We ran PBEsol ΔSCF on r2SCAN+rVV10 geometries on a surface Zr atom (bonded to 6 O, and to I of the adsorbate; 1.6 Å below the adsorbate-free surface's top heavy atom) beside intact adsorbed EtI on hydroxylated monoclinic ZrO2(-111), with 4.5 bridging OH per nm² (coverage 0.75 per nm²) (remark: its lab check passed, but had no case like this; less sure for a transition metal in a compound) and found that its Zr 3d5/2 binding energy shift relative to the substrate peak is -0.24 eV.